cubic OsAl31(211) surface (Pm-3m, no. 221) by r2SCAN → surface energy 1.1 J/m²
rhombohedral Ti3ON(01-12) surface (R3c, no. 161) by LDA → surface energy 2.4 J/m²
Na2ReO3 (C2/m), (10-1) surface by r2SCAN → surface energy 0.8 J/m²
orthorhombic CeMoN2(111) surface (Pnma, no. 62) by r2SCAN → surface energy 1.7 J/m²
orthorhombic Ca2Ni3Si5(121) surface (Ibam, no. 72), NM calculation by r2SCAN → surface energy 1.4 J/m²
tetragonal Ta8Ir(301) surface (I4/mmm, no. 139) by r2SCAN → surface energy 2.7 J/m²
triclinic Bi12In3CrO28(010) surface (P1, no. 1) by r2SCAN → surface energy 0.5 J/m²
kesterite AgCuZnSnS4(100) surface by r2SCAN+rVV10 → surface energy 0.8 J/m²
Hf5Ga3 (P63/mcm), (10-10) surface by r2SCAN → surface energy 2.0 J/m²
cubic Ga4Bi3As(100) surface (P-43m, no. 215) by r2SCAN+rVV10 → surface energy 0.6 J/m²
monoclinic Nb2NiSi2(20-1) surface (C2/m, no. 12), NM calculation by r2SCAN → surface energy 2.3 J/m²
hexagonal TmCo6Si4(10-10) surface (P-6m2, no. 187) by r2SCAN → surface energy 2.4 J/m²